## orthorhombic Nb₂HfSi₆ (C222, #21)
PET-OMAD-S (machine-learned potential) results
heat of formation: -0.63 eV per atom